| compound | symmetry | system | theory | remark | result |
|---|---|---|---|---|---|
| TaMoSiC3 | P3m1 | B substituting for C (next to 3 Mo and 1 Ta), 1 in 12 | DFT-HSE06 | doubtful: the average over energy may be far from the value at the Fermi level itself, and can even change the other way | N(E) within ~0.4 eV of E$_{F}$ 0.302 states/eV per atom |
| InTe | Fm-3m | Pd substituting for In, 1 in 27 | DFT-HSE06 | - | N(E) within ~0.4 eV of E$_{F}$ 0.393 states/eV per atom |
| CrCuPt$_{6}$ | #225 | - | AM05 | - | N(E) within ~0.4 eV of E$_{F}$ 1.146 states/eV per atom; spin polarisation near the Fermi level 19.38 %; maximum local spin moment 2.531 μB |
| ZnAl3 | C2/m | In substituting for Zn, 1 in 9 | r2SCAN+D3(BJ) | - | N(E) within ~0.4 eV of E$_{F}$ 0.341 states/eV per atom |
| Ge$_{2}$NbTi$_{2}$ | #127 | - | HISS | - | N(E) within ~0.4 eV of E$_{F}$ 0.366 states/eV per atom |
| Ca3Pd2Ag | P4/mmm | neutral Ca vacancy (13-fold site), 24-atom cell | DFT-PBEsol | - | N(E) within ~0.4 eV of E$_{F}$ 0.392 states/eV per atom |
| Au$_{3}$P$_{7}$Sn | #11 | - | DFT-PBEsol | - | N(E) within ~0.4 eV of E$_{F}$ 0.075 states/eV per atom |
| Cu$_{3}$Ga$_{2}$Y | #194 | V$_{\mathrm{Cu}}^{×}$ defect (12-fold site), 36 atoms per supercell | r2SCAN+SOC | - | N(E) within ~0.4 eV of E$_{F}$ 0.419 states/eV per atom |
| B$_{6}$Co$_{21}$Sn$_{2}$ | #225 | - | BEEF-vdW | - | N(E) within ~0.4 eV of E$_{F}$ 1.124 states/eV per atom; spin polarisation near the Fermi level -45.90 %; maximum local spin moment 1.741 μB |
| Ni$_{7}$Sn | #225 | Pt$_{\mathrm{Ni}}$ defect (next to 12 Ni), site fraction 1/28 | DFT (LDA) | - | N(E) within ~0.4 eV of E$_{F}$ 1.443 states/eV per atom; spin polarisation near the Fermi level -24.17 %; maximum local spin moment 0.447 μB |
| C$_{4}$Mo$_{3}$NbTi$_{4}$ | #160 | H$_{\mathrm{i}}^{×}$ defect, 24 atoms per supercell | r2SCAN+D3(BJ)-ATM | - | N(E) within ~0.4 eV of E$_{F}$ 0.703 states/eV per atom |
| AgCu$_{6}$ | #148 | Cu$_{\mathrm{Ag}}^{×}$ defect, 28 atoms per supercell | DFT-HSE06 | - | N(E) within ~0.4 eV of E$_{F}$ 0.229 states/eV per atom |
| Cu$_{4}$Si$_{4}$Y$_{3}$ | #12 | - | DFT-HSE06 | - | N(E) within ~0.4 eV of E$_{F}$ 0.180 states/eV per atom |
| Ge$_{4}$Ni$_{6}$Sc | #187 | Si$_{\mathrm{Ge}}$ defect (9-fold site), site fraction 1/12 | DFT-r2SCAN | - | N(E) within ~0.4 eV of E$_{F}$ 0.487 states/eV per atom |
| Pd4Ag2Cu3 | C2/m | - | HSEsol | - | N(E) within ~0.4 eV of E$_{F}$ 0.269 states/eV per atom |
| BaGe$_{2}$Sn$_{2}$ | #139 | Ca$_{\mathrm{Ba}}$ defect, site fraction 1/5 | DFT-r2SCAN | - | N(E) within ~0.4 eV of E$_{F}$ 0.416 states/eV per atom |